First-principles data

Within DFT (r2SCAN), the (001) surface of Sr2Sb2O7 (Imma) (ending in half a plane of O over half a plane of Sr2Sb2, half a plane of O and O, from the bulk band edges) is found to have a valence band maximum below the vacuum level of 6.40 eV.
Within r²SCAN with HSE06 band edges, As vacancy in GaAl2As3 (Cc) (site 4a at 0.37 0.42 0.12) (remark: further charges may be stable) is found to have a full width at half maximum of the emission band at 300 K for hole capture at charge -1 of 0.38 eV.
A neutral missing O atom (v_{O}) in SbAsO4 (No. 11) (site 4f at 0.18 0.56 0.22, O-rich) was studied in r²SCAN+rVV10, where its defect formation energy without geometry optimisation equals 2.90 eV and its ΔM_tot equals 0.0 μ_B.
Within r²SCAN+rVV10 with HSE06 band edges, a La-on-Ba substitution (La_{Ba}) in TiBa2S4 (No. 11) (site 2e at 0.21 0.25 0.04) (remark: further charges may be stable) is found to have a zero-phonon energy for hole capture at a centre of charge 0 of 2.51 eV, a Franck–Condon shift for hole capture at charge 0 of 0.49 eV, an average phonon energy ⟨ħω⟩ for hole trapping at a defect of charge 0 of 30 meV, a Huang–Rhys factor (lower bound) for hole capture in the 0 charge state of 16.3, a classical barrier height Eb for nonradiative h⁺ capture at q = 0 of 2.09 eV and a photoluminescence peak energy for radiative recombination of a valence-band hole with the defect in charge state 0 of 2.02 eV.
Interstitial O in Sr4Nb2O9 (P63/m) was studied in r²SCAN with HSE06 band edges (remark: further charges may be stable), where its (0/−) charge transition level above the VBM equals 2.40 eV, its (0/−) charge transition level below the CBM equals 3.02 eV, its (−/2−) charge transition level above the VBM equals 2.70 eV and its (−/2−) charge transition level below the CBM equals 2.71 eV.
Ga on the In site (Ga_{In}) in ordered In1.5Ga0.5O3 (No. 148) was studied in r²SCAN with HSE06 band edges, where its 0–0 transition energy for electron capture starting from charge state +1 equals 2.28 eV, its Franck-Condon shift dFC for capture of an electron by a center of charge +1 equals 1.06 eV, its mean energy of the phonons coupled to electron capture by a center of charge +1 equals 45 meV, its lower-bound Huang-Rhys factor for capture of an electron by the defect with charge +1 equals 23.8, its classical barrier for electron capture by multiphonon emission at a center of charge +1 equals 0.35 eV and its free-to-bound emission peak (radiative electron capture, initial q = +1) equals 1.22 eV.
An In-on-Cd substitution (In_{Cd}) in CdCu2SiTeSe3 (No. 8) was studied in r²SCAN with HSE06 band edges, where its number of unpaired electrons per defect of charge +1 equals 0.00, its number of unpaired electrons per defect of charge 0 equals 1 and its number of unpaired electrons per defect of charge -1 equals 0.00.
Within r²SCAN with HSE06 band edges, F on O's site in parawollastonite (CaSiO3) (P21/c) (site 4e at 0.24 0.63 0.01) is found to have a (+/−) charge transition level above the VBM of 4.89 eV and a (+/−) charge transition level below the CBM of 1.82 eV.
Within DFT (r2SCAN), a (01-11) slab of NbRb2F6 (No. 164) (terminated by 2 F, with F beneath) is found to have an outward relaxation of surface F atoms relative to the slab center of -0.08 Å.
Within r²SCAN with HSE06 band edges, H at an interstitial site (H_{i}) in Y4BaSi5O17 (No. 11) is found to have a (+/−) charge transition level above the VBM of 4.32 eV and a (+/−) charge transition level below the CBM of 2.32 eV.
Within r²SCAN with HSE06 band edges, a missing Ag atom (v_{Ag}) in rock salt silver(I) chloride (remark: further charges may be stable; The perfect crystal gains by a distortion that a defect or a carrier set off in another calculation, so it is probably unstable at 0 K, and these numbers are for the undistorted form) is found to have a (0/−) charge transition level above the VBM of 0.42 eV and a (0/−) charge transition level below the CBM of 1.99 eV.
Within hybrid DFT (HSE06), the complex formed by H at an interstitial site and H at an interstitial site (H_{i}–H_{i}) in alpha-quartz silicon dioxide (No. 154) (remark: the host may rearrange around H_i–H_i(-2); shallow levels aren't counted) is found to have a min. stable charge state of -2 e.
A (01-11) slab of AlSc2F9 (No. 164) (terminated by half a plane of F, with F and Sc2AlF6 beneath) was studied in DFT (r2SCAN), where its offset of occupied surface levels above the VB edge equals 1.96 eV, its depth of empty surface states below the conduction band minimum equals 0.22 eV and its isotropic part of the surface stress tensor (positive for tension) equals 0.7 N/m.
A (11-1) slab of monoclinic praseodymium aluminium borate (O-terminated, with 2 O beneath, from the bulk band edges) was studied in hybrid DFT (HSE06) (remark: 4f levels left out), where its valence band maximum below the vacuum level equals 8.26 eV.
Within r²SCAN+rVV10 with HSE06 band edges, a missing Ga atom (v_{Ga}) in Ga2TeS2 (No. 9) (site 4a at 0 0.07 0) (remark: further charges may be stable) is found to have a zero-phonon energy for hole capture at a centre of charge -2 of 1.51 eV, a Franck–Condon shift for hole capture at charge -2 of 0.44 eV, an average phonon energy ⟨ħω⟩ for hole trapping at a defect of charge -2 of 18 meV, a Huang–Rhys factor (lower bound) for hole capture in the -2 charge state of 24.3, a classical barrier height Eb for nonradiative h⁺ capture at q = -2 of 0.66 eV and a photoluminescence peak energy for radiative recombination of a valence-band hole with the defect in charge state -2 of 1.07 eV.
TcTl3F7 (No. 8) was studied in r²SCAN+rVV10, where its magnitude of the Tc spin magnetic moment with spin-orbit coupling equals 1.70 μ_B.
Within DFT (r2SCAN), the (20-1) surface of Pr2Ni5B4 (C2/m) (ending in B over Pr) is found to have a WF of 3.60 eV.
A (010) slab of MnNa5O4 (No. 31) (terminated by 2 Na, with Na beneath, from the bulk band edges) was studied in r²SCAN+U, where its CBM depth below vacuum equals 0.77 eV.
Within hybrid DFT (HSE06), the complex formed by a Be-on-Si substitution and a B-on-Si substitution (Be_{Si}–B_{Si}) in 4H-carborundum is found to have a (0/−) charge transition level above the VBM of 0.22 eV, a (0/−) charge transition level below the CBM of 2.92 eV, a (−/2−) charge transition level above the VBM of 1.20 eV, a (−/2−) charge transition level below the CBM of 1.94 eV, a (2−/3−) charge transition level above the VBM of 2.02 eV and a (2−/3−) charge transition level below the CBM of 1.12 eV.
Sm on Pb's site in Li8PbO6 (R-3) was studied in r²SCAN with HSE06 band edges (remark: further charges may be stable), where its emission FWHM at 300 K for electron capture in charge state 0 equals 0.61 eV.
The (001) surface of ZrTiN2 (P4/mmm) (ending in TiN over ZrN and, on the other side, ending in ZrN over TiN) was studied in DFT (r2SCAN), where its average surface energy equals 1.56 J/m^2 and its average isotropic surface stress (positive = tensile) equals 3.8 N/m.
Ti2In2O7 (No. 12) was studied in r²SCAN with HSE06 band edges (remark: only lower bounds), where its p-type limit of EF − EV equals 2.13 eV and its n-type pinning energy below the conduction band minimum equals 0.10 eV.
Within DFT (r2SCAN), the complex formed by H at an interstitial site and a Ge-on-In substitution (H_{i}–Ge_{In}) in c-indium sesquioxide is found to have an association energy for Ge_{In}[+] + H_{i}[+] -> (Ge_{In}-H_{i})[2+] (positive = bound) of -0.18 eV.
A Ga-on-Ge substitution (Ga_{Ge}) in beta-germanium(IV) sulfide (No. 14) (site 4e at 0.17 0.69 0.78) was studied in r²SCAN+rVV10 with HSE06 band edges, where its 0–0 transition energy for electron capture starting from charge state 0 equals 2.45 eV, its Franck-Condon shift dFC for capture of an electron by a center of charge 0 equals 0.56 eV, its mean energy of the phonons coupled to electron capture by a center of charge 0 equals 30 meV, its lower-bound Huang-Rhys factor for capture of an electron by the defect with charge 0 equals 18.3, its classical barrier for electron capture by multiphonon emission at a center of charge 0 equals 1.61 eV and its free-to-bound emission peak (radiative electron capture, initial q = 0) equals 1.89 eV.
Within r²SCAN with HSE06 band edges, Na on the Er site (Na_{Er}) in ErNaS2 (No. 166) (in the growth that favours it most) is found to have a ΔHf (EF = E_VBM + Eg/2) of -0.01 eV.
A missing P atom (v_{P}) in Ca5P8 (No. 12) (site 4i at 0.45 0 0.34) was studied in DD-RSH-CAM, where its (+/0) charge transition level above the VBM equals 1.95 eV and its (+/0) charge transition level below the CBM equals 0.03 eV.
The complex formed by a missing La atom and a Si-on-La substitution (v_{La}–Si_{La}) in A-lanthanum(III) oxide was studied in DFT (r2SCAN) (remark: the host may rearrange around Si_La–v_La(+1); Si_La–v_La can rearrange into a lower defect), where its (+/2−) charge transition level above the VBM equals 0.53 eV.
A Nd-on-Cd substitution (Nd_{Cd}) in ordered CdSe0.25S0.75 (No. 160) (site 3a at 0 0 0.5, in the growth that favours it most) was studied in r²SCAN+rVV10 with HSE06 band edges, where its defect formation energy of the +1 charge state for EF at the valence band edge equals -0.21 eV and its defect formation energy of the 0 charge state for EF at the valence band edge equals 1.48 eV.
Within DFT (r2SCAN), a (110) slab of Cu2SrO4 (No. 88) (terminated by half a plane of Sr, with O beneath) is found to have a surface formation energy of 1.38 J/m^2.
A (20-1) slab of Ag2Ca6Sr (No. 12) (Ca-terminated, with Ca and Ca beneath) was studied in DFT (r2SCAN), where its isotropic part of the surface stress tensor (positive for tension) equals 0.3 N/m.
Within DFT (r2SCAN), a (010) slab of CdLi2SiO4 (No. 31) (Li2O2-terminated, with O beneath) is found to have an offset of occupied surface levels above the VB edge of 0.16 eV and an isotropic part of the surface stress tensor (positive for tension) of -0.1 N/m.
A (10-1) slab of ErO2H2Cl (No. 11) (O-terminated, with H beneath, from the bulk band edges) was studied in hybrid DFT (HSE06) (remark: 4f levels left out), where its valence band maximum below the vacuum level equals 7.32 eV.